Computed values

formula	method	remark	refractive index at 633 nm
a-In<sub>0.93</sub>Zn<sub>0.07</sub>O<sub>1.465</sub>	r²SCAN with HSE06's shift	a learned potential made the glass	2.160